Calculated properties

Within GAM, AuCuBr6 [R-3, no. 148] (biaxial ε∥ = -1%, (0001) plane) is found to have a volume of 29.9 Å³ per atom.
In2Al5As4Sb3 [R3m] was studied in PET-OMat-S (machine-learned potential), where its volume equals 27.9 Å³ per atom.